[MACE-MPA-0 (machine-learned potential)] NpFe2Si2 (I4/mmm), +4.5% biaxial strain in the (001) plane: lowest zone-centre optic mode frequency (negative when imaginary) = 71.69 cm⁻¹
[DFT-PBEsol] V2FeIr9 (P4/mmm) (remark: not the ground state): lowest zone-centre optic mode frequency (negative when imaginary) = 86.53 cm⁻¹
[AM05] Sn2BO3Br (P321): lowest zone-centre optic mode frequency (negative when imaginary) = 59.36 cm⁻¹
[MACE-MPA-0 (machine-learned potential)] MoFe4Au (F-43m): lowest zone-centre optic mode frequency (negative when imaginary) = 119.0 cm⁻¹
[MACE-MPA-0 (machine-learned potential)] Ta3Mn2Ni (Cmmm): lowest zone-centre optic mode frequency (negative when imaginary) = 77.80 cm⁻¹
[DFT-PBEsol] Hg2Zn5O7 (I-4m2): lowest zone-centre optic mode frequency (negative when imaginary) = -33.01 cm⁻¹
[MACE-MPA-0 (machine-learned potential)] La2SiO2 (I4/mmm): lowest zone-centre optic mode frequency (negative when imaginary) = 27.07 cm⁻¹
[DFT-PBEsol] HfGeO4 (P-4m2): lowest zone-centre optic mode frequency (negative when imaginary) = -69.26 cm⁻¹
[PET-OMat-S (machine-learned potential)] Os2Au5Si (Pbam): lowest zone-centre optic mode frequency (negative when imaginary) = 32.57 cm⁻¹
[MACE-MPA-0 (machine-learned potential)] CaCoSb2 (P4/nmm): lowest zone-centre optic mode frequency (negative when imaginary) = -34.20 cm⁻¹
[DFT-PBEsol] Au4Hg3 (Immm): lowest zone-centre optic mode frequency (negative when imaginary) = 22.05 cm⁻¹
[DFT-PBEsol] ScRhSn (Pnma): lowest zone-centre optic mode frequency (negative when imaginary) = 60.54 cm⁻¹